HSE06 run on Ag₂CuPS₄ (#82), (100) face, 5.5 Å slab finished: electron affinity = 3.3 eV
HSE06 run on BaCdOPo (#186), (11-20) face, 11.1 Å slab finished: electron affinity = 2.7 eV
LDA+U run on plutonium triiodide (PuI₃) (#63), free-standing 2D crystal, 2-layer slab finished: electron affinity = 5.1 eV
HSE06 run on perovskite YRuO₃, (100) face, 8.7 Å slab finished: electron affinity = 3.6 eV